crystal & symmetry & system & method & remark & ¹⁴N nuclear quadrupole coupling constant [MHz] & atomic spin population (Voronoi partitioning) [electrons] \\
\hline
wurtzite aluminium nitride & P63mc & complex of Ca on the Al site and Zr on the Al site, charge -1, spin 1/2, about Cs symmetry, nucleus: N with 4 Al at 1.92 to 1.95 Å and 1 Zr at 2.73 Å, 2.73 Å from the atom with the most spin & r2SCAN on HSE06 geometries & - & 0.58 & 0.032 \\
β-Si3N4 & P63/m & Bi on Si's site, charge 0, spin 1/2, about Cs symmetry, nucleus: N with 2 Si at 1.68 to 1.69 Å and 1 Bi at 2.09 Å, 3.48 Å from the atom with the most spin & r2SCAN on HSE06 geometries & this charge is never the stable one & -2.60 & 0.145 \\
h-BN & P63/mmc & Be on B's site next to Be on B's site, at the measured lattice, charge 0, spin 1, about C1 symmetry, nucleus: N with 2 B at 1.46 to 1.47 Å and 1 Be at 1.65 Å, 2.71 Å from the atom with the most spin & r2SCAN on HSE06 geometries & - & 3.86 & 0.511 \\
HfO2 & Pca21 & N on O's site next to N on O's site, charge -1, spin 1/2, on the O site with 3 Hf at a mean 2.10 Å and the O site with 4 Hf at a mean 2.18 Å, about C1 symmetry, nucleus: N with 4 Hf at 2.08 to 2.17 Å, part of the defect, 2.77 Å from the atom with the most spin & r2SCAN on HSE06 geometries & this charge is never the stable one; the electron may be partly the host's own & 1.23 & 0.071 \\
sinoite (disilicon dinitride oxide) & - & complex of Al on the Si site and Al on the Si site, charge -1, spin 1/2, about C1 symmetry, nucleus: N with 1 Si at 1.73 Å and 2 Al at 1.87 to 1.88 Å, with the most spin & r2SCAN on HSE06 geometries & - & 5.24 & 0.786 \\